* RbKAg2Br4 (I222): r²SCAN+rVV10 electron effective mass along [001] 0.91 m_e, m_e* along a 0.92 m_e, electron mass parallel to the b-axis 0.93 m_e
* LaNi2P4 (I4/mmm): r2SCAN real part of the dielectric constant at a wavelength of 633 nm 6.3, imaginary part of the relative permittivity at 633 nm 17
* Ba4AuBi2As2 (C2/m): r²SCAN+rVV10 atomic volume 35.2 Å3/atom
* La3Ni2Rh2Ge4 (Immm): r2SCAN 450 nm reflectance 45 %, 550 nm reflectance 47 %, 633 nm reflectance 46 %, 650 nm reflectance 46 %
* MgAg3Al3 (R-3): r2SCAN silver 4d occupation number per atom 9.8, normalized first moment of the occupied Ag 4d projected density of states about E_F -5.82 eV, aluminum 3p occupation number per atom 2.6, normalized first moment of the occupied Al 3p projected density of states about E_F -3.15 eV
* Sr2SnO2S2 (C2/m): r²SCAN with spin–orbit coupling spin-splitting energy ΔE (VB) 0.00 meV, valence-band spin-splitting coefficient α 0.00 eV Å, spin splitting of the conduction band 0.00 meV, conduction-band spin-splitting coefficient α 0.00 eV Å
* BaCuSb (P-6m2): r²SCAN+rVV10 antimony 5p occupation number per atom 4.6, normalized first moment of the occupied Sb 5p projected density of states about E_F -2.71 eV
* Li3CrO4Cl (P4/nmm): r2SCAN effective mass of holes in the a–b plane 5.4 m_e, hole effective mass along [001] 3.8 m_e
* Ti3Ga2Al (C2/c): r2SCAN PDOS(E_F) of titanium 3d orbitals per eV per atom of Ti 0.70, PDOS(E_F) of gallium 4s orbitals per eV per atom of Ga 0.009, PDOS(E_F) of gallium 4p orbitals per eV per atom of Ga 0.12, PDOS(E_F) of aluminum 3p orbitals per eV per atom of Al 0.087
* Ag3S2 (Fdd2): r2SCAN average imaginary part of the interband relative permittivity (800–2500 nm) 8.2
* Pt(NH3)2Cl2 (P-1): r²SCAN+rVV10 energy above the convex hull 44 meV per atom, cohesive energy 3.53 eV per atom, crystal density 4.01 g/cm3, spin-orbit-corrected formation energy per atom -0.580 eV per atom; vs expt.: density = 3.74 g/cm³ (cis isomer), formation enthalpy = -467.4 kJ/mol, or -0.4404 eV/atom (298 K, cis isomer)
* Cs4AsBr (C2/c): r²SCAN+rVV10 cesium 5p occupation number per atom 6.0, normalized first moment of the occupied Cs 5p projected density of states about the VBM -10.00 eV, arsenic 4s occupation number per atom 1.8, normalized first moment of the occupied As 4s projected density of states about the VBM -8.30 eV, arsenic 4p occupation number per atom 4.7, normalized first moment of the occupied As 4p projected density of states about the VBM -0.27 eV
* Ba4ZnBi4 (P42/nmc): r²SCAN+rVV10 worst-axis ρ_0λ 36.7 ×10⁻¹⁶ Ω m²
* ScAl3 (scandium trialuminide) (P63/mmc): r2SCAN free-carrier plasma frequency 5.04 eV, root-mean-square Fermi velocity 6.32 ×10⁵ m/s, figure of merit ρ_0λ 12.8 ×10⁻¹⁶ Ω m², lowest plasma frequency ω_p 5.03 eV, maximum plasma frequency 5.07 eV, ρλ product along the best axis 12.3 ×10⁻¹⁶ Ω m²
* BaAgNpO5 (C2/c): r²SCAN shifted to the HSE06 gap with spin–orbit coupling calculated absorption threshold measured from the band-gap energy 0.04 eV, energy at which direct absorption first reaches 10 per micrometre 2.96 eV, absorption coefficient at 589 nm from direct transitions 0.00 per μm, ideal solar conversion efficiency of a 0.5 micron thick PV cell without phonon-assisted absorption 16.4 %
* Na2Ru(NO)(NO2)4(OH)·2H2O (C2/m): r2SCAN atomic volume 11.6 Å3/atom